Computed values

According to r2SCAN+rVV10, the niobium vanadium telluride NbV7Te8 (P-3m1, no. 164) has a bulk modulus K of 71 GPa.
At the DFT-PBEsol level, the (104) surface of LaCrCoSi2 (P4/nmm) shows a surface energy per unit area of 1.71 J/m2.